First-principles data

crystal  case  theory  remark  change in adsorption energy from the clean surface (positive if weaker) [eV]
H2O adsorbed on Ru(0001) precovered with 1.3 hfac per nm²  1.59 nm² cell, hfac: hexafluoroacetylacetonate  RPBE//rev-vdW-DF2  the same calculation in rev-vdW-DF2 missed its lab check on clean surfaces; the clean surface's cell may differ in width  -0.39
NH2NH adsorbed on the Mo(110) surface precovered with 1.1 × 10^14 C6H6/cm²  1.75 nm² of surface per periodic cell  r2SCAN+rVV10//rev-vdW-DF2  the same calculation in rev-vdW-DF2 missed its lab check on clean surfaces; the clean surface's cell may differ in width  0.11
H(ads) on Ir(211) with 2.2 C5H4Et(ads) per nm² already present  1.82 nm² of surface per periodic cell  rev-vdW-DF2  this method missed its lab check on clean surfaces; the clean surface's cell may differ in width  0.14
H2O on Rh(211) at an initial Cp coverage of 1.7 nm⁻²  1.78 nm² of surface per periodic cell  rev-vdW-DF2  this method missed its lab check on clean surfaces; the search may have missed a lower arrangement of the layer; the clean surface's cell may differ in width  0.02
Ru(Me-amd)2(CO)2 adsorbed on Al-terminated RuAl(100) precovered with 22.3 Ru per nm²  1.61 nm² cell, Me-amd: N,N'-dimethylacetamidinate  optB88-vdW//rev-vdW-DF2  the same calculation in rev-vdW-DF2 missed its lab check on clean surfaces; an adsorbed state may be short-lived; the search may have missed a lower arrangement of the layer; it binds differently on the clean surface  -4.11
MoCl4 adsorbed on the Si-terminated Mo3Si(110) surface pre-covered by 5.9 I nm⁻²  1.35 nm² of surface per periodic cell  r2SCAN+rVV10//rev-vdW-DF2  the same calculation in rev-vdW-DF2 missed its lab check on clean surfaces; it may split as it lands; it binds differently on the clean surface  2.54